Calculated properties

- Ca$_{2}$Pd$_{3}$As (R$\bar{3}$m, no. 166): r2SCAN 11 component of the elastic stiffness tensor in Voigt notation 156 GPa, 12 component of the elastic stiffness tensor in Voigt notation 64.5 GPa, 13 component of the elastic stiffness tensor in Voigt notation 66.5 GPa, 33 component of the elastic stiffness tensor in Voigt notation 153 GPa, 44 component of the elastic stiffness tensor in Voigt notation 20.8 GPa, 14 component of the elastic stiffness tensor in Voigt notation 1.9 GPa
- TiMoIr6 (P4/mmm): r2SCAN 11 component of the elastic stiffness tensor in Voigt notation 677 GPa, 12 component of the elastic stiffness tensor in Voigt notation 122 GPa, 13 component of the elastic stiffness tensor in Voigt notation 226 GPa, 33 component of the elastic stiffness tensor in Voigt notation 580 GPa, 44 component of the elastic stiffness tensor in Voigt notation 277 GPa, 66 component of the elastic stiffness tensor in Voigt notation 169 GPa